formula, theory, remark, ΔE for adatom–surface atom exchange [eV]
a single Mo adatom on Cu(100) with Zn in a quarter of its top layer, r2SCAN+rVV10, the added element's arrangement is assumed, -0.741